DFT results

compound  case  functional  remark  O insertion energy at the stoichiometric interface (μ_O from O2 at 0 K, no correction applied) [eV per O added]
a shorted capacitor of polar (Pca21) ZrO2 (001) between W(110) electrodes  8 cation planes thick, bcc W strained to fit the film, abrupt single-domain model, polarization counted from cubic fluorite, with 1/2 O added for each outermost cation at its top interface, polarized toward the top interface  RPBE on r2SCAN+rVV10 geometries  not checked against measurements; includes any change in the interface's reconstruction  -3.44
a shorted capacitor of polar (Pca21) HfO2 (001) between Ti-ended TiN(111) electrodes  8 cation planes thick, rock-salt TiN strained to fit the film, abrupt single-domain model, polarization counted from cubic fluorite, with 1 O added for each outermost cation at its top interface, polarized toward the top interface  RPBE on r2SCAN+rVV10 geometries  not checked against measurements; includes any change in the interface's reconstruction  -4.55